Au1 Cl1 Cs2 I2 Rb2 in P2/m, No. 10
functional: DFT (r2SCAN)
volume per atom: 49 Å^3/atom

Ca1 In2 Ni1 in Cmcm, No. 63
functional: optPBE-vdW
DOS within ~0.4 eV of E<sub>F</sub>: 0.503 states/eV per atom

Ga1 K1 Si1 in P6<sub>3</sub>/mmc, No. 194
functional: GW (G0W0 from HSE06)
calculated band-gap energy: 0.9 eV

Nb1 Ta1 Zn2 in P4/mmm, No. 123
functional: DFT (r2SCAN)
formation energy per atom: -0.1 eV atom⁻¹